Computed values

According to r2SCAN, cleavage along the (11-20) plane of Ni2Al3 (space group P-3m1) (D513 structure) (remark: this method missed its lab check; leaves out plastic flow and lattice trapping) has a minimum Griffith mode-I fracture toughness over crack-front directions of 0.96 MPa m^0.5 and a Griffith K_Ic for the toughest crack-front direction of 1.00 MPa m^0.5. At the r2SCAN level, cleavage along the (0001) plane of Mg (space group P63/mmc) (remark: this method missed its lab check; leaves out plastic flow and lattice trapping) shows a K_Ic (Griffith) of 0.282 MPa m^0.5. According to r2SCAN, cleavage along the (010) plane of Si2N2O (space group Cmc21) (sinoite structure, axes c < b < a) (remark: this method missed its lab check; leaves out plastic flow and lattice trapping) has a minimum Griffith mode-I fracture toughness over crack-front directions of 1.01 MPa m^0.5 and a Griffith K_Ic for the toughest crack-front direction of 1.12 MPa m^0.5.